compound  symmetry  system  theory  remark  result
Si  -  defect pair of the vacancy and a substitutional antimony atom (VSi–SbSi), charge 0, spin 1/2, about Cs symmetry, nucleus: Sb with 3 Si at 2.57 to 2.59 Å, part of the defect, 3.58 Å from the atom with the most spin  r²SCAN on HSE06 geometries  the ground state is unsure  CQ(¹²¹Sb) 188 MHz; ∫(ρ↑ − ρ↓) dV over the atom's Voronoi cell 0.018 electrons
amorphous Al2O3 with 7.2 OH per nm²  -  reaction O-[C3H9Si]* + MoO2Cl2 → O-MoO2Cl* + [C3H9Si]Cl at a full inhibitor layer of hexamethyldisilazane (bound by SiMe3(NHSiMe3) + H* → SiC3H9* + SiC3H11N; 2.7 per nm²), less one molecule per cell,, 1.11 nm² cell  ωB97M-V//r²SCAN+rVV10  not checked against measurements; one patch of a glass that a learned potential made; the slab has a lower form  transition-state energy relative to the separated reactants 0.17 eV; activation energy from the adsorbed state 1.42 eV; reaction energy from the separated reactants to the adsorbed products -0.80 eV; ΔE, separated reactants → separated products -0.26 eV
Ti vacancy on Si-terminated C49 TiSi2(021)  -  unreconstructed surface  r2SCAN meta-GGA  this method missed its lab check on pure metals' adatoms; its lowest form is Si vacancy plus Ti vacancy plus Si adatom; a lower path may exist; another, rearranged cut of this plane is lower; this ideal face wouldn't be stable in equilibrium  diffusion barrier across [100] measured from the lowest-energy metastable state on the pathway 2.55 eV; ETS − E(unreconstructed defect) for migration across [100] 2.55 eV
Cu_4 cluster on α-cristobalite SiO2(101) (4.9 NH2/nm²)  -  best structure from the search, no reaction with the substrate  rev-vdW-DF2  the same calculation in r2SCAN+rVV10 missed its lab check; may include a change of the surface itself; the surface is metastable, as it has a lower form; the flat form isn't level  average adatom–adatom binding energy per atom of the cluster, isolated-adatom reference (positive = attractive) 1.26 eV; detachment energy of one atom to an isolated adatom 1.79 eV; energy per metal atom referenced to the bulk phase of the metal 1.56 eV; per-atom atomisation energy of the adsorbed cluster into gas-phase atoms, leaving the clean slab 2.04 eV; ΔE of fission into supported clusters of size 2 and 2 0.91 eV
interfacial H at coincident Mo(001)/TiN(001)  -  solute coverage 1 atom per 0.79 nm², 8:9 coincidence cell, 45° rotation, TiN strained -0.7% and -0.7%  r2SCAN meta-GGA  this method missed its lab check; an idealized interface, with no sites tried inside the TiN  Rice-Wang embrittlement energy per solute atom, signed negative for embrittlers and positive for cohesion enhancers, solute ending up on the TiN fracture surface 0.32 eV; change in work of separation per unit area, solute on the TiN fracture surface 0.06 J/m2
a-InGaZnO4 at a low density of 5.24 g/cm³  -  O atom (bonded to 1 In, 1 Ga and 1 Zn; 3.00 Å from the defect) at interstitial H (charge +1; as a hydroxyl; nearest metals Zn at 2.4 Å, In at 2.6 Å, Zn at 2.6 Å, Zn at 2.8 Å and In at 2.9 Å)  r2SCAN meta-GGA  not checked against measurements; a learned potential made the glass; without the cell's charged background, about 0.2 eV higher per unit of positive charge; with the core hole its sign may differ  initial-state O 1s binding energy relative to the average for oxygen in the defect-free film 0.32 eV; ΔEB(O 1s, initial state) with respect to the same site in the defect-free cell 0.28 eV
amorphous In-Ga oxide (In:Ga = 3:1)  -  18 Ga atoms, defect-free, quenched sample 1  LAK on r²SCAN geometries  such values missed their lab check; a learned potential made the glass  mean absolute ⁷¹Ga NQCC (C_Q) over all Ga nuclei 17.6 MHz; mean abs(C_Q) of ⁷¹Ga (8 sites, Ga–O CN = 4) 20.6 MHz; mean abs(C_Q) of ⁷¹Ga (10 sites, Ga–O CN = 5) 15.2 MHz
single-atom S adsorbate on the Se face of unsupported Janus 2H MoSSe monolayer  -  -  HSE06 hybrid DFT  such values missed their lab check  (0/−) thermodynamic transition level above the valence band edge 2.40 eV; (0/−) thermodynamic transition level below the conduction band edge -0.29 eV; (0/-1) charge transition level relative to the vacuum level -3.67 eV
a-TiO2 (4.1 OH/nm²)  -  reaction O-H* + Ru(EtCp)(dmpd) → O-Ru(dmpd)* + EtCpH (Ru(EtCp)(dmpd) = (2,4-dimethylpentadienyl)(ethylcyclopentadienyl)ruthenium), surface cell area 1.46 nm², p = 10 Pa  transition-state theory on r²SCAN+rVV10  this method missed its lab check on sticking probabilities; one patch of a glass that a learned potential made; with estimated vibrations  log₁₀ of the Arrhenius prefactor for the surface reaction starting from the adsorbed state, in s⁻¹, at 250 °C 11.8; log10 k_fwd (k_fwd in s⁻¹, adsorbed reactant) at 250 °C -4.1
cubic Ge  Fd-3m  γ-line for a rigid shift of 1/2[1-10] on the (110) plane  HSE06 on r²SCAN geometries  not checked against measurements  unstable stacking-fault energy, relaxed only along the normal 1797 mJ/m²
4H-SiC  P63mc  V on C's site, 4H polytype, quasi-cubic (k) C site, charge +3, V relaxed off the site, like an interstitial beside a vacancy, no free-carrier scattering, averaged over directions  HSE06 (partly with r²SCAN force constants) + T-matrix and Boltzmann transport  the same calculation in r2SCAN missed its lab check on dopants that give free carriers; the defect's scattering is probably a little low; from a small supercell, whose images affect the defect strongly  defect concentration for a 10% reduction in lattice thermal conductivity at 300 K 1.6e+18 cm⁻³; defect concentration for a 50% reduction in lattice thermal conductivity at 300 K 2.9e+19 cm⁻³
In2O3 with an amorphous structure  -  In atom (bonded to 6 O at 2.11 to 2.29 Å), sample 1, generated by quenching, no defect introduced  HSE06 on r²SCAN geometries  such values missed their lab check, which had only other elements; a learned potential made the glass; the sign means little, as η is near 1  ¹¹⁵In NMR quadrupolar coupling parameter C_Q -142 MHz